PBE predicts that Ca2Cu (space group Pnma) (+1.2% uniaxial strain along [100]) has a density of states within about 0.4 eV of the Fermi level of 0.778 states/eV per atom.
revTPSS gives MgPb2S2Se (space group P3m1) (remark: doubtful: it includes the strain energy of another functional's geometry) a formation energy of -0.64 eV per atom.